Q: What does rMS-RPBEl give for YB (space group #63)?
A: The cell volume per atom is 18.6 Å3/atom.